Simulation summary

At the HSE06+D3(BJ) level, HfSeS (space group P3m1) (1 + 1 superlattice) shows a calculated band-gap energy of 1.4 eV.